Relaxed structures from a DFT study of the reaction N-AlEt2* + N2H4 → N-AlEt(NHNH2)* + C2H6 (co-reactant's ligand exchange; following N-H* + AlEt3 → N-AlEt2* + C2H6; the grafted Al is bonded to one N and two NH2 of the surface) on β-Si3N4(0001) with 6.0 NH2 and 6.0 NH per nm²

They can include metastable forms, forms that only their symmetry keeps from distorting, and reference structures, such as a clean host or a free molecule. Many lattices were held, and may come from another functional. Learned potentials proposed many of the starting structures, and made any amorphous part.

A slab (1 Al, 4 C, 54 H, 69 N and 45 Si atoms), relaxed in r2SCAN+rVV10 with the first 60 atoms held:
173
Lattice="13.1581 0 0 -6.5791 11.3953 0 0 0 25" pbc="T T F"
H 10.907 0.976 6
H 6.859 1.361 6
H 1.971 1.461 6
H 4.328 4.775 6
H 0.28 5.159 6
H 8.55 5.26 6
H -2.251 8.573 6
H 6.859 8.958 6
H 1.971 9.058 6
H 4.546 1.866 6.36
H -0.657 2.727 6.36
H 9.269 3.005 6.359
H -2.033 5.664 6.36
H 5.922 6.525 6.36
H 2.689 6.803 6.359
H 4.546 9.463 6.36
H -0.657 10.323 6.36
H -3.89 10.602 6.359
N 8.772 0 7.197
Si 10.487 0.212 7.197
Si 7.731 1.379 7.197
Si 1.52 2.207 7.197
N -0.203 2.392 7.197
N 4.609 2.426 7.197
N 8.752 2.779 7.197
N 2.193 3.798 7.197
Si 3.908 4.011 7.197
Si 1.152 5.177 7.197
Si 8.099 6.006 7.197
N -1.97 6.225 7.197
N 6.376 6.191 7.197
N 2.173 6.577 7.197
N -4.386 7.597 7.197
Si -2.672 7.809 7.197
Si 7.731 8.975 7.197
Si 1.52 9.804 7.197
N -0.203 9.989 7.197
N 4.609 10.023 7.197
N -4.406 10.375 7.197
N 4.386 0 8.649
N 10.985 1.02 8.649
N 1.97 1.372 8.649
N 6.783 1.406 8.649
Si 5.059 1.591 8.649
Si -1.152 2.42 8.649
Si 9.251 3.586 8.649
N -2.193 3.799 8.649
N 4.406 4.818 8.649
N 0.203 5.205 8.649
N 8.549 5.171 8.649
Si -1.52 5.389 8.649
Si 5.427 6.218 8.649
Si 2.672 7.384 8.649
N 4.386 7.597 8.649
N -2.173 8.617 8.649
N 1.97 8.969 8.649
N 6.782 9.003 8.649
Si 5.059 9.188 8.649
Si -1.152 10.017 8.649
Si -3.908 11.183 8.649
N 8.774 0.001 10.118
Si 10.496 0.199 10.094
Si 7.743 1.392 10.096
Si 1.506 2.207 10.1
N -0.215 2.401 10.088
N 4.611 2.406 10.088
N 8.753 2.801 10.094
N 2.193 3.799 10.133
Si 3.914 3.995 10.101
Si 1.158 5.189 10.103
Si 8.085 6.011 10.102
N -1.962 6.214 10.094
N 6.36 6.194 10.098
N 2.184 6.59 10.095
N -4.388 7.602 10.137
Si -2.665 7.799 10.104
Si 7.729 8.988 10.104
Si 1.512 9.808 10.095
N -0.215 9.973 10.097
N 4.615 10.006 10.106
N -4.402 10.387 10.095
N 10.987 1.019 11.525
N 6.793 1.409 11.541
Si 5.076 1.555 11.531
Si -1.166 2.417 11.544
N 1.977 8.979 11.547
N 1.958 1.369 11.552
Si 9.239 3.613 11.556
N -2.197 3.807 11.642
N 4.416 4.792 11.558
N 0.217 5.235 11.561
N 8.528 5.191 11.561
Si -1.506 5.391 11.559
Si 5.41 6.209 11.554
Si 2.677 7.401 11.551
N -2.166 8.588 11.568
N 6.782 9.016 11.562
Si 5.052 9.22 11.61
Si -1.142 9.981 11.569
Si -3.906 11.192 11.553
N -2.183 11.363 11.642
N 4.389 7.602 11.659
N -0.143 2.443 12.912
N 4.546 2.399 12.898
N 8.727 2.76 12.94
N -2.033 6.247 12.946
N 6.413 6.215 12.94
N 2.186 6.535 12.947
N -4.405 10.326 12.947
Si 10.504 0.237 12.996
Si 7.72 1.384 13.003
Si 1.544 2.215 13.009
Si 3.914 3.972 13.003
Si 1.155 5.166 13.02
Si 8.105 6.006 13.032
Si -2.693 7.819 13.029
Si 7.72 8.968 12.999
Si 1.594 9.844 12.99
N -0.118 9.989 12.956
N 4.572 10.057 13.009
N 8.786 0.039 13.144
N 2.204 3.804 13.172
N 8.75 7.603 13.202
H 4.146 1.776 13.6
H 9.523 2.64 13.579
H -0.478 3.128 13.592
H -2.452 5.606 13.621
H 2.964 6.469 13.603
H -3.629 10.245 13.608
H -0.447 10.697 13.617
H 5.942 6.65 13.728
N 10.867 1.304 14.309
N 6.717 1.275 14.409
N 2.106 1.393 14.419
N 4.432 4.72 14.447
N 0.152 5.093 14.423
N 8.664 5.184 14.438
N -2.257 8.738 14.425
N 2.24 9.062 14.438
H 1.854 0.423 14.541
H 11.847 1.503 14.458
H 6.033 2.008 14.546
H -0.529 5.831 14.545
H 1.973 8.083 14.515
H -1.278 8.961 14.546
N 6.71 9.106 14.471
H 8.418 4.21 14.554
H 5.418 4.827 14.633
Al 4.519 9.209 14.711
H 6.796 10.07 14.794
H 10.44 1.019 15.179
H 3.818 6.666 15.243
H 7.098 8.527 15.213
H 7.227 1.091 15.264
H 2.032 1.914 15.283
H 3.922 4.479 15.284
H 0.643 4.897 15.285
H 8.633 5.699 15.306
H -2.678 8.426 15.29
H 1.896 9.547 15.266
C 4.34 7.49 15.724
H 6.318 6.52 15.77
H 5.286 11.309 16.194
C 4.655 10.42 16.325
H 9.263 0.018 16.371
C 5.559 6.923 16.456
H 3.637 7.854 16.493
H 5.215 9.796 17.041
C 3.348 10.822 17.02
H 5.312 6.103 17.143
H 6.061 7.688 17.063
H 2.772 9.935 17.314
H 10.072 0.015 17.935

A slab (1 Al, 4 C, 54 H, 69 N and 45 Si atoms), relaxed in r2SCAN+rVV10 with the first 60 atoms held:
173
Lattice="13.1581 0 0 -6.5791 11.3953 0 0 0 25" pbc="T T F"
H 10.907 0.976 6
H 6.859 1.361 6
H 1.971 1.461 6
H 4.328 4.775 6
H 0.28 5.159 6
H 8.55 5.26 6
H -2.251 8.573 6
H 6.859 8.958 6
H 1.971 9.058 6
H 4.546 1.866 6.36
H -0.657 2.727 6.36
H 9.269 3.005 6.359
H -2.033 5.664 6.36
H 5.922 6.525 6.36
H 2.689 6.803 6.359
H 4.546 9.463 6.36
H -0.657 10.323 6.36
H -3.89 10.602 6.359
N 8.772 0 7.197
Si 10.487 0.212 7.197
Si 7.731 1.379 7.197
Si 1.52 2.207 7.197
N -0.203 2.392 7.197
N 4.609 2.426 7.197
N 8.752 2.779 7.197
N 2.193 3.798 7.197
Si 3.908 4.011 7.197
Si 1.152 5.177 7.197
Si 8.099 6.006 7.197
N -1.97 6.225 7.197
N 6.376 6.191 7.197
N 2.173 6.577 7.197
N -4.386 7.597 7.197
Si -2.672 7.809 7.197
Si 7.731 8.975 7.197
Si 1.52 9.804 7.197
N -0.203 9.989 7.197
N 4.609 10.023 7.197
N -4.406 10.375 7.197
N 4.386 0 8.649
N 10.985 1.02 8.649
N 1.97 1.372 8.649
N 6.783 1.406 8.649
Si 5.059 1.591 8.649
Si -1.152 2.42 8.649
Si 9.251 3.586 8.649
N -2.193 3.799 8.649
N 4.406 4.818 8.649
N 0.203 5.205 8.649
N 8.549 5.171 8.649
Si -1.52 5.389 8.649
Si 5.427 6.218 8.649
Si 2.672 7.384 8.649
N 4.386 7.597 8.649
N -2.173 8.617 8.649
N 1.97 8.969 8.649
N 6.782 9.003 8.649
Si 5.059 9.188 8.649
Si -1.152 10.017 8.649
Si -3.908 11.183 8.649
N 8.775 0.001 10.115
Si 10.497 0.199 10.094
Si 7.746 1.391 10.094
Si 1.507 2.208 10.101
N -0.215 2.401 10.087
N 4.613 2.409 10.085
N 8.754 2.802 10.094
N 2.193 3.799 10.133
Si 3.914 3.998 10.109
Si 1.158 5.188 10.103
Si 8.082 6.01 10.103
N -1.963 6.213 10.094
N 6.356 6.191 10.102
N 2.183 6.59 10.096
N -4.39 7.602 10.138
Si -2.667 7.797 10.103
Si 7.729 8.989 10.105
Si 1.513 9.809 10.093
N -0.213 9.97 10.096
N 4.616 10.007 10.106
N -4.402 10.387 10.094
N 10.983 1.024 11.524
N 6.797 1.404 11.537
Si 5.082 1.551 11.519
Si -1.164 2.417 11.544
Si 2.676 7.402 11.55
N 1.98 8.983 11.545
Si -3.901 11.197 11.548
N 1.958 1.37 11.55
Si 9.241 3.613 11.557
N -2.196 3.807 11.645
N 4.409 4.789 11.578
N 0.215 5.229 11.558
N 8.528 5.191 11.562
Si -1.507 5.391 11.559
Si 5.406 6.202 11.562
N -2.167 8.587 11.568
N 6.784 9.018 11.565
Si 5.052 9.219 11.609
Si -1.142 9.979 11.565
N -2.179 11.361 11.63
N 4.388 7.601 11.666
N -0.141 2.433 12.913
N 4.558 2.391 12.88
N 8.726 2.76 12.939
N -2.033 6.248 12.945
N 6.412 6.209 12.949
N 2.161 6.539 12.94
N -4.391 10.328 12.94
Si 10.501 0.241 12.995
Si 7.717 1.386 13.003
Si 1.549 2.21 13.015
Si 3.917 3.95 13.034
Si 1.149 5.157 13.017
Si 8.106 6.005 13.034
Si -2.694 7.819 13.03
Si 7.729 8.979 12.998
Si 1.591 9.846 12.987
N -0.12 9.99 12.952
N 4.576 10.065 13.004
N 8.784 0.04 13.145
N 2.202 3.803 13.172
N 8.747 7.606 13.21
H 4.218 1.771 13.612
H 9.517 2.648 13.585
H -0.481 3.109 13.598
H -2.447 5.606 13.622
H 2.896 6.546 13.642
H -3.615 10.249 13.601
H -0.45 10.7 13.612
H 5.962 6.679 13.728
N 10.872 1.29 14.321
N 6.716 1.284 14.412
N 2.109 1.398 14.421
N 0.151 5.086 14.421
N 8.674 5.182 14.436
N -2.254 8.739 14.425
N 2.231 9.062 14.435
H 11.852 1.484 14.473
H 1.931 8.095 14.528
H -1.275 8.964 14.539
N 6.729 9.172 14.475
H 1.902 0.426 14.584
H 6.055 2.033 14.576
H 8.418 4.212 14.558
N 4.463 4.458 14.569
H -0.524 5.824 14.567
H 5.416 4.765 14.702
Al 4.565 9.23 14.7
H 6.827 10.151 14.745
H 4.184 6.644 14.795
H 10.439 1.001 15.187
H 3.844 4.889 15.234
H 7.131 8.631 15.239
H 7.23 1.071 15.259
H 2.205 1.938 15.269
H 0.618 4.823 15.279
H 8.648 5.7 15.304
H -2.669 8.424 15.292
H 1.91 9.569 15.258
C 4.443 7.418 15.514
H 6.491 6.653 15.769
H 3.557 7.508 16.163
H 5.251 11.27 16.259
C 5.606 6.906 16.369
C 4.624 10.373 16.357
H 2.65 11.356 16.395
H 5.365 5.998 16.938
C 3.303 10.748 17.04
H 5.928 7.654 17.104
H 5.179 9.737 17.066
H 2.726 9.851 17.3
H 3.431 11.312 17.971

A slab (1 Al, 4 C, 54 H, 69 N and 45 Si atoms), relaxed in r2SCAN+rVV10 with the first 60 atoms held:
173
Lattice="13.1581 0 0 -6.5791 11.3953 0 0 0 25" pbc="T T F"
H 10.907 0.976 6
H 6.859 1.361 6
H 1.971 1.461 6
H 4.328 4.775 6
H 0.28 5.159 6
H 8.55 5.26 6
H -2.251 8.573 6
H 6.859 8.958 6
H 1.971 9.058 6
H 4.546 1.866 6.36
H -0.657 2.727 6.36
H 9.269 3.005 6.359
H -2.033 5.664 6.36
H 5.922 6.525 6.36
H 2.689 6.803 6.359
H 4.546 9.463 6.36
H -0.657 10.323 6.36
H -3.89 10.602 6.359
N 8.772 0 7.197
Si 10.487 0.212 7.197
Si 7.731 1.379 7.197
Si 1.52 2.207 7.197
N -0.203 2.392 7.197
N 4.609 2.426 7.197
N 8.752 2.779 7.197
N 2.193 3.798 7.197
Si 3.908 4.011 7.197
Si 1.152 5.177 7.197
Si 8.099 6.006 7.197
N -1.97 6.225 7.197
N 6.376 6.191 7.197
N 2.173 6.577 7.197
N -4.386 7.597 7.197
Si -2.672 7.809 7.197
Si 7.731 8.975 7.197
Si 1.52 9.804 7.197
N -0.203 9.989 7.197
N 4.609 10.023 7.197
N -4.406 10.375 7.197
N 4.386 0 8.649
N 10.985 1.02 8.649
N 1.97 1.372 8.649
N 6.783 1.406 8.649
Si 5.059 1.591 8.649
Si -1.152 2.42 8.649
Si 9.251 3.586 8.649
N -2.193 3.799 8.649
N 4.406 4.818 8.649
N 0.203 5.205 8.649
N 8.549 5.171 8.649
Si -1.52 5.389 8.649
Si 5.427 6.218 8.649
Si 2.672 7.384 8.649
N 4.386 7.597 8.649
N -2.173 8.617 8.649
N 1.97 8.969 8.649
N 6.782 9.003 8.649
Si 5.059 9.188 8.649
Si -1.152 10.017 8.649
Si -3.908 11.183 8.649
Si 10.491 0.192 10.094
Si 7.738 1.382 10.091
Si 1.506 2.207 10.11
N -0.22 2.397 10.084
N 4.615 2.411 10.097
N 8.742 2.795 10.095
N 2.194 3.797 10.133
Si 3.914 4 10.103
Si 1.159 5.187 10.1
Si 8.087 6.009 10.103
N -1.961 6.217 10.093
N 6.363 6.189 10.094
N 2.188 6.581 10.087
N -4.378 7.599 10.138
Si -2.656 7.806 10.107
Si 7.743 8.987 10.102
Si 1.501 9.801 10.094
N -0.222 9.994 10.107
N 4.627 10.009 10.095
N -4.398 10.394 10.102
N 2.192 11.391 10.118
N 10.979 1.006 11.537
N 6.789 1.395 11.543
Si -1.199 2.421 11.516
N 0.208 5.214 11.549
Si -1.51 5.378 11.548
Si 2.676 7.395 11.543
N 1.971 8.966 11.525
N 1.94 1.384 11.581
Si 5.071 1.578 11.551
Si 9.215 3.599 11.562
N 10.929 3.804 11.627
N 4.426 4.789 11.561
N 8.521 5.181 11.567
Si 5.424 6.203 11.561
N 4.395 7.591 11.645
N -2.155 8.609 11.568
N 6.809 9.005 11.559
Si 5.087 9.179 11.555
Si -1.121 10.011 11.611
Si -3.915 11.207 11.564
N -2.194 11.392 11.666
N -0.213 2.459 12.879
N 8.717 2.705 12.95
N -2.013 6.238 12.938
N 6.432 6.231 12.945
N 2.178 6.501 12.911
N 4.61 10.05 12.94
N -4.419 10.332 12.946
Si 10.51 0.218 13.005
Si 7.745 1.292 12.973
Si 1.455 2.233 13.035
N 4.577 2.445 12.951
Si 3.89 4.019 13.02
Si 1.139 5.151 13.013
Si 8.125 6.021 13.03
Si -2.66 7.813 13.006
Si 7.724 8.963 13.031
Si 1.539 9.777 12.995
N -0.144 10.029 13.005
N 2.231 11.362 13.147
N 2.192 3.788 13.168
N -4.361 7.614 13.209
H 4.186 1.799 13.632
H 9.498 2.636 13.608
H -0.58 3.063 13.611
H -2.455 5.605 13.609
H 2.934 6.457 13.596
H 6.081 6.906 13.627
H 4.121 9.421 13.588
H -3.777 10.448 13.723
N 2.247 8.923 14.322
N 10.919 1.135 14.414
N 6.74 1.151 14.425
N 4.329 4.92 14.423
N 0.159 5.072 14.423
N 8.699 5.179 14.425
N 6.736 8.882 14.44
H 6.047 1.897 14.465
H 8.4 4.22 14.545
H 1.927 7.974 14.464
N -2.003 8.605 14.463
H 11.896 1.343 14.578
N 1.607 1.528 14.583
H 5.306 5.132 14.571
H -0.555 5.759 14.604
H 6.029 9.593 14.569
H 3.467 0.425 14.676
H 1.403 0.548 14.718
H -1.149 8.107 14.711
Al -0.81 10.584 14.691
H 7.334 1.238 15.248
H 2.304 1.847 15.234
H -2.64 8.489 15.248
H 2.215 9.433 15.193
H 10.478 0.797 15.261
H 3.866 4.649 15.28
H 0.587 4.71 15.263
H 8.643 5.698 15.292
H 7.213 8.655 15.302
C 4.136 0.033 15.438
H -3.021 10.619 15.914
H 4.744 2.057 16.06
H 0.498 8.918 16.281
H 2.042 11.031 16.288
C 0.122 9.947 16.36
C 4.349 1.128 16.491
H 3.426 1.404 17.022
C 1.212 10.831 16.983
H -0.699 9.878 17.093
H 7.393 0.418 17.267
H 5.061 0.815 17.264
H 1.66 10.409 17.891

A slab (1 Al, 4 C, 58 H, 71 N and 45 Si atoms), relaxed in r2SCAN+rVV10 with the first 60 atoms held:
179
Lattice="13.1581 0 0 -6.5791 11.3953 0 0 0 25" pbc="T T F"
H 10.907 0.976 6
H 6.859 1.361 6
H 1.971 1.461 6
H 4.328 4.775 6
H 0.28 5.159 6
H 8.55 5.26 6
H -2.251 8.573 6
H 6.859 8.958 6
H 1.971 9.058 6
H 4.546 1.866 6.36
H -0.657 2.727 6.36
H 9.268 3.005 6.359
H -2.033 5.664 6.36
H 5.922 6.525 6.36
H 2.69 6.803 6.359
H 4.546 9.463 6.36
H -0.657 10.323 6.36
H -3.89 10.602 6.359
N 8.772 0 7.197
Si 10.487 0.212 7.197
Si 7.731 1.378 7.197
Si 1.52 2.207 7.197
N -0.203 2.392 7.197
N 4.609 2.426 7.197
N 8.752 2.779 7.197
N 2.193 3.798 7.197
Si 3.908 4.011 7.197
Si 1.152 5.177 7.197
Si 8.099 6.006 7.197
N -1.97 6.225 7.197
N 6.376 6.19 7.197
N 2.173 6.577 7.197
N -4.386 7.597 7.197
Si -2.672 7.809 7.197
Si 7.731 8.975 7.197
Si 1.52 9.804 7.197
N -0.203 9.989 7.197
N 4.609 10.023 7.197
N -4.406 10.375 7.197
N 4.386 0 8.649
N 10.985 1.02 8.649
N 1.97 1.372 8.649
N 6.782 1.406 8.649
Si 5.059 1.591 8.649
Si -1.152 2.42 8.649
Si 9.251 3.586 8.649
N -2.193 3.798 8.649
N 4.406 4.818 8.649
N 0.203 5.205 8.649
N 8.549 5.171 8.649
Si -1.52 5.39 8.649
Si 5.427 6.218 8.649
Si 2.672 7.384 8.649
N 4.386 7.597 8.649
N -2.173 8.617 8.649
N 1.97 8.969 8.649
N 6.782 9.003 8.649
Si 5.059 9.188 8.649
Si -1.152 10.017 8.649
Si -3.908 11.183 8.649
Si 10.483 0.197 10.092
Si 7.738 1.38 10.099
Si 1.512 2.205 10.104
N -0.214 2.39 10.089
N 4.611 2.406 10.1
N 8.758 2.786 10.084
N 2.188 3.798 10.121
Si 3.908 3.995 10.098
Si 1.159 5.189 10.099
Si 8.083 6.01 10.096
N -1.96 6.219 10.097
N 6.357 6.191 10.096
N 2.179 6.59 10.093
N -4.381 7.597 10.122
Si -2.66 7.809 10.102
Si 7.738 8.983 10.095
Si 1.495 9.799 10.102
N -0.229 9.981 10.137
N 4.617 10.013 10.087
N -4.394 10.384 10.097
N 2.189 11.388 10.114
N 10.965 1.017 11.534
Si -1.174 2.405 11.531
Si 9.251 3.597 11.534
N 4.391 4.804 11.547
N 8.523 5.165 11.542
N 1.964 8.979 11.545
N 6.783 8.992 11.536
Si 5.066 9.19 11.549
N 1.973 1.378 11.557
N 6.798 1.4 11.551
Si 5.08 1.567 11.555
N -2.191 3.806 11.633
N 0.211 5.223 11.556
Si -1.503 5.388 11.553
Si 5.399 6.203 11.551
Si 2.658 7.403 11.554
N -2.177 8.601 11.573
Si -3.895 11.195 11.552
N 4.378 7.599 11.653
Si -1.117 9.987 11.673
N -2.178 11.375 11.676
N -0.167 2.385 12.901
N 4.577 2.457 12.92
N 8.771 2.729 12.91
N 6.387 6.176 12.947
N 2.167 6.504 12.937
N 4.597 10.081 12.926
N -4.44 10.308 12.913
Si 10.464 0.237 12.998
Si 7.725 1.378 13.015
Si 1.524 2.205 13.024
Si 3.901 4.011 13.009
Si 1.146 5.131 13.012
Si 8.078 5.976 12.999
N -2.021 6.236 12.965
Si -2.74 7.789 12.972
Si 7.693 8.944 12.999
Si 1.53 9.8 13.02
N 2.203 3.784 13.141
N 8.721 7.567 13.114
N -0.17 9.917 13.119
N 8.756 0.005 13.156
H 9.525 2.681 13.596
H -2.555 5.605 13.573
H 2.963 6.387 13.57
H 6.06 6.867 13.624
H 4.109 9.455 13.58
H -0.593 2.891 13.668
H 4.646 1.89 13.758
H -3.973 10.623 13.753
N 2.332 8.958 14.308
N 10.887 1.135 14.423
N 6.755 1.531 14.425
N 4.31 4.897 14.434
N 8.686 5.172 14.407
H 2.221 7.958 14.368
N 6.727 8.883 14.424
H 8.418 4.207 14.545
N 0.225 5.099 14.483
H -0.759 5.325 14.45
N -2.327 8.577 14.496
N 1.765 1.469 14.556
H 6.391 2.459 14.6
H 5.277 5.132 14.603
H 6.017 9.59 14.561
H 1.354 0.557 14.705
H 11.868 1.209 14.659
H 0.067 7.315 14.812
H -3.141 9.101 14.801
H 2.653 1.523 15.034
Al -0.726 9.889 14.968
H 0.408 4.292 15.066
H 10.347 0.864 15.236
H -2.243 7.82 15.189
H 2.327 9.421 15.203
H 7.124 1.129 15.273
H 3.829 4.608 15.275
H 8.611 5.708 15.262
H 7.181 8.611 15.284
H -3.115 11.073 15.298
N -0.058 7.914 15.633
H 1.6 11.105 15.837
C -2.181 10.996 15.871
H 4.735 0.638 16.007
H 0.864 7.998 16.051
C 0.736 10.626 16.328
N -0.939 7.173 16.507
H -0.494 6.287 16.739
H 6.779 0.065 16.806
H 2.029 9.028 17.176
H -2.915 9.378 17.167
C -2.528 10.405 17.248
H -1.038 7.715 17.36
C 1.295 9.786 17.491
H -3.288 10.974 17.8
H -1.642 10.36 17.893
H 0.507 9.248 18.033
H 1.818 10.39 18.244

A slab (1 Al, 4 C, 58 H, 71 N and 45 Si atoms), relaxed in r2SCAN+rVV10 with the first 60 atoms held:
179
Lattice="13.1581 0 0 -6.5791 11.3953 0 0 0 25" pbc="T T F"
H 10.907 0.976 6
H 6.859 1.361 6
H 1.971 1.461 6
H 4.328 4.775 6
H 0.28 5.159 6
H 8.55 5.26 6
H -2.251 8.573 6
H 6.859 8.958 6
H 1.971 9.058 6
H 4.546 1.866 6.36
H -0.657 2.727 6.36
H 9.268 3.005 6.359
H -2.033 5.664 6.36
H 5.922 6.525 6.36
H 2.69 6.803 6.359
H 4.546 9.463 6.36
H -0.657 10.323 6.36
H -3.89 10.602 6.359
N 8.772 0 7.197
Si 10.487 0.212 7.197
Si 7.731 1.378 7.197
Si 1.52 2.207 7.197
N -0.203 2.392 7.197
N 4.609 2.426 7.197
N 8.752 2.779 7.197
N 2.193 3.798 7.197
Si 3.908 4.011 7.197
Si 1.152 5.177 7.197
Si 8.099 6.006 7.197
N -1.97 6.225 7.197
N 6.376 6.19 7.197
N 2.173 6.577 7.197
N -4.386 7.597 7.197
Si -2.672 7.809 7.197
Si 7.731 8.975 7.197
Si 1.52 9.804 7.197
N -0.203 9.989 7.197
N 4.609 10.023 7.197
N -4.406 10.375 7.197
N 4.386 0 8.649
N 10.985 1.02 8.649
N 1.97 1.372 8.649
N 6.782 1.406 8.649
Si 5.059 1.591 8.649
Si -1.152 2.42 8.649
Si 9.251 3.586 8.649
N -2.193 3.798 8.649
N 4.406 4.818 8.649
N 0.203 5.205 8.649
N 8.549 5.171 8.649
Si -1.52 5.39 8.649
Si 5.427 6.218 8.649
Si 2.672 7.384 8.649
N 4.386 7.597 8.649
N -2.173 8.617 8.649
N 1.97 8.969 8.649
N 6.782 9.003 8.649
Si 5.059 9.188 8.649
Si -1.152 10.017 8.649
Si -3.908 11.183 8.649
Si 10.492 0.196 10.095
Si 7.738 1.383 10.094
Si 1.503 2.209 10.101
N -0.221 2.401 10.089
N 4.614 2.41 10.097
N 8.745 2.796 10.098
N 2.192 3.798 10.134
Si 3.914 3.999 10.103
Si 1.157 5.189 10.101
Si 8.086 6.006 10.104
N -1.963 6.215 10.096
N 6.362 6.188 10.094
N 2.188 6.581 10.087
N -4.38 7.596 10.136
Si -2.659 7.805 10.104
Si 7.741 8.985 10.102
Si 1.503 9.803 10.094
N -0.221 9.995 10.109
N 4.628 10.011 10.094
N -4.394 10.388 10.099
N 2.193 11.394 10.116
N 10.983 1.011 11.538
N 6.787 1.395 11.546
Si -1.189 2.423 11.533
Si 2.677 7.398 11.542
N 1.968 8.966 11.522
N 1.946 1.377 11.558
Si 5.07 1.579 11.554
Si 9.215 3.596 11.57
N 10.933 3.805 11.645
N 4.423 4.791 11.56
N 0.206 5.218 11.553
N 8.521 5.178 11.567
Si -1.513 5.384 11.555
Si 5.421 6.205 11.559
N 4.395 7.595 11.641
N -2.163 8.611 11.561
N 6.808 9.012 11.559
Si 5.086 9.185 11.556
Si -1.119 10.005 11.617
Si -3.906 11.201 11.557
N -2.189 11.39 11.671
N 4.57 2.441 12.95
N -0.192 2.459 12.9
N 6.423 6.229 12.946
N -2.016 6.251 12.947
N 2.191 6.501 12.912
N 4.603 10.055 12.938
N -4.408 10.33 12.941
Si 10.496 0.22 13
Si 7.729 1.296 12.986
Si 1.487 2.223 13.003
N 8.707 2.707 12.957
Si 3.896 4.017 13.02
Si 1.146 5.155 13.01
Si 8.115 6.018 13.028
Si -2.679 7.822 12.996
Si 7.722 8.968 13.031
Si 1.538 9.775 12.995
N -0.153 9.996 13.022
N 2.217 11.366 13.132
N 2.193 3.789 13.174
N -4.377 7.611 13.196
H 4.123 1.804 13.607
H 9.487 2.634 13.617
H -0.532 3.118 13.601
H -2.475 5.619 13.608
H 2.959 6.438 13.583
H 6.076 6.909 13.623
H 4.097 9.431 13.582
H -3.793 10.511 13.729
N 2.283 8.942 14.313
N 6.723 1.125 14.435
N 10.903 1.145 14.402
N 1.889 1.396 14.445
N 4.33 4.927 14.421
N 0.152 5.085 14.42
N 8.695 5.184 14.424
H 2.01 7.976 14.439
N 6.729 8.899 14.436
H 11.881 1.368 14.538
H 6.035 1.869 14.535
H 8.405 4.223 14.548
H -0.563 5.788 14.537
N -2.08 8.646 14.459
H 6.008 9.599 14.548
H 1.474 0.493 14.625
H 5.308 5.139 14.562
Al -0.855 10.496 14.712
H -1.288 8.113 14.817
H 3.857 0.904 15.245
H -2.785 8.614 15.192
H 2.146 9.463 15.175
H 10.489 0.794 15.257
H 7.322 1.126 15.259
H 1.905 1.962 15.282
H 3.882 4.635 15.279
H 0.637 4.89 15.286
H 8.644 5.704 15.291
H 7.181 8.662 15.308
C 4.338 0.077 15.763
H -4.069 10.257 15.823
H 0.583 8.879 16.048
N 0.204 9.816 16.098
H 4.987 0.559 16.512
H 4.221 9.728 16.451
C -3.325 10.686 16.507
H 9.026 0.084 16.799
H -2.916 9.84 17.077
H -3.893 11.294 17.224
C 3.768 9.888 17.434
H 10.566 0.663 17.467
N -0.001 10.072 17.505
H 2.975 9.146 17.554
C 3.208 11.296 17.568
H -0.983 10.261 17.686
H 0.492 10.927 17.751
H 4.533 9.689 18.189
H 9.313 0.049 18.541
